First-principles data

isolated neutral Y–Mo diatomic system, lowest electronic state found, spin-unrestricted by scalar-relativistic MP2 (remark: less sure, as one determinant describes the pair poorly; unlike r2SCAN's) → net number of unpaired spins at a separation of 2 Å 1
gas-phase dissociative ionization e⁻ + ZnCl(OiPr) → Zn(OiPr)⁺ + Cl + 2 e⁻ by r2SCAN-D4//ωB97X-D3(BJ) (remark: not checked against measurements) → thermodynamic threshold (T = 0 K) 12.54 eV
Cu2HfIn (space group Fm-3m, cubic) by RPBE (remark: not checked against measurements) → ρ₀λ figure of merit in the constant-mean-free-path approximation 12.8 ×10⁻¹⁶ Ω m²
dipolar dissociation (DD) channel e⁻ + SnFCl → Cl⁻ + [SnF]⁺ + e⁻ (gas phase) by ωB97M-V//ωB97X-D3(BJ) (remark: not checked against measurements) → thermodynamic threshold (T = 0 K) 7.68 eV
α-Al2O3 (space group R-3c, rhombohedral), Ge-vacancy pair (Ge(Al)–V(Al)), charge +1, spin 3/2, about C3 symmetry, nucleus: O with 4 Al at 1.84 to 2.02 Å, 2.74 Å from the atom with the most spin, mean of 3 alike by DFT-HSE06 (remark: a state with opposed spins is lower; the ground state is unsure) → ¹⁷O hyperfine coupling (A_xx + A_yy + A_zz)/3 -0.85 MHz, anisotropic ¹⁷O hyperfine coupling constant b (A∥ = a + 2b) -1.14 MHz, ¹⁷O C_Q 1.88 MHz, η_Q 0.54, ∫(ρ↑ − ρ↓) dV over the atom's Voronoi cell 0.019 electrons, integrated p spin density inside the atomic PAW sphere 0.017 electrons
Ta2AlC MAX phase (space group P63/mmc, hexagonal) by r2SCAN + Boltzmann transport with electron-phonon scattering (remark: this method missed its lab check) → electron-phonon resistivity at 295 K along [100] 9.72 μΩ-cm, electron-phonon resistivity at 295 K along [001] 51.7 μΩ-cm, phonon-limited ρ (295 K, from direction-averaged σ) 13.3 μΩ-cm, electron mean free path λ at 295 K, from the ρλ product and the phonon-limited resistivity 10.0 nm
As_Si in CsCl-type RuSi(110) (Ru/Si termination, site depth 2.1 Å) by rev-vdW-DF2 → As height above the topmost atoms of the clean surface -2.06 Å, distance of As from the ideal lattice position 0.05 Å, shortest d(As–Ru) 2.44 Å, shortest d(As–Si) 2.96 Å, q_Bader(As) 0.19 e, greatest distance moved by a host atom 0.11 Å
Mg/O co-substituted B1-AlN (Mg on 8.33% of cation sites, O on 8.33% of anion sites), stress-free, one quasi-random Al44Mg4N44O4 cell by DFT-r2SCAN (remark: not checked against measurements) → a lattice parameter 4.056 Å
Si2ON2 (space group Cmc21, orthorhombic), Au-on-Si substitution by DFT-HSE06 → emission FWHM at 300 K for electron capture in charge state -1 0.65 eV
InGaZnO4 quenched into the amorphous state at 3 K ps⁻¹, 24 Zn atoms, defect-free, quenched sample 8 by HSE06 on r2SCAN geometries (remark: such values missed their lab check; a learned potential made the glass) → mean abs(C_Q) of Zn-67 over all sites 21.7 MHz, mean zinc-67 quadrupolar coupling magnitude C_Q for the 16 atoms with 4 oxygen nearest neighbours 23.1 MHz, mean zinc-67 quadrupolar coupling magnitude C_Q for the 7 atoms with 5 oxygen nearest neighbours 19.7 MHz
hydroxylated m-HfO2(-111) with terminal and bridging OH coverages of 2.3 and 2.3 nm⁻², Hf atom (in C6H18HfN3; bonded to 3 N, and to 2 O of the surface) of reacted Hf(NMe2)4 (split into C6H18HfN3 (on Hf and O) and C2H7N (with H from the slab, with no bond to the surface)), coverage 0.76 per nm² by HSE06 ΔSCF on r2SCAN+rVV10 geometries (remark: its lab check passed, but had no case like this; its calibration, in a metal, may not carry over; other products may be lower; less sure for a transition metal in a compound) → Hf 4f7/2 XPS binding energy referred to the vacuum level of the surface before adsorption and calibrated to a single measured peak 20.57 eV
Ta(NtBu)(NMe2)3 adsorbed on bare Cu(111), coverage 0.67 per nm², intact by vdW-DF2 → shortest adsorbate–surface Ta–Cu distance 3.07 Å
HCOOH(ads) → COOH(ads) + H(ads) on Mo(110) at a CH2CHCH2 precoverage of 2.7 nm⁻², 1.12 nm² cell by rev-vdW-DF2 (remark: not checked against measurements) → Δ_rE for separately adsorbed species -0.77 eV
gas-phase reaction [GeF2]2 → 2 GeF2 by ωB97M(2)//PBE0-D3(BJ) (remark: not checked against measurements) → enthalpy change of dissociation at 298 K 88.2 kJ/mol
Ba-substituted polar orthorhombic ZrO2 with Ba on 3.12% of cation sites and 1.56% of the O sites vacant to compensate it, (111) film at 0% biaxial strain, one quasi-random Zr31BaO63 cell, uniform polarization reversal through the tetragonal structure by r2SCAN+rVV10 (remark: not checked against measurements; the reversed state isn't stable) → energy barrier to the tetragonal phase 36.8 meV per formula unit
reaction of H2O2 with GeHF(SiH3)2 in water to give H2O and GeHF(SiH3)(OSiH3), undissociated molecules at 1 mol/L in pure water, no explicit solvent by r2SCAN-D4/SMD//B3LYP-D4 (remark: checked against only a few measurements) → Δ_rG(25 °C) -435.0 kJ/mol